We ran r2SCAN meta-GGA on Cr2RhPt9 (space group P4/mmm) and found that its C11 is 337 GPa, its C12 is 200 GPa, its C13 is 196 GPa, its C33 is 335 GPa, its C44 is 102 GPa and its C66 is 106 GPa.